DFT results

1. Si substituting for Ni at the Σ3 (111)[1-10] symmetric tilt grain boundary in CsCl-type NiAl, 3.52 solute atoms per nm²: DFT-r2SCAN closest Si-Ni approach 2.20 Å, closest Si-Al approach 2.55 Å, Q_Bader of solute Si -1.24 e, grain boundary expansion relative to the clean boundary, measured along the boundary normal 0.15 Å
2. bare, unpassivated (0001) surface of the α polymorph of Al2O3, C atom (bonded to 2 H, C and Ga; one of 2 alike) of intact adsorbed GaEt3, coverage 0.73 per nm²: r²SCAN ΔSCF on r²SCAN+rVV10 geometries (remark: not checked against measurements; at best metastable, as a reacted form is lower) core-level C 1s binding-energy shift (relative to C bonded to 2 H, C and Ga in gaseous GaEt3) -0.27 eV, initial-state part of the C 1s shift (relative to C bonded to 2 H, C and Ga in gaseous GaEt3) 0.64 eV, final-state (screening) part of the C 1s shift (relative to C bonded to 2 H, C and Ga in gaseous GaEt3) -0.91 eV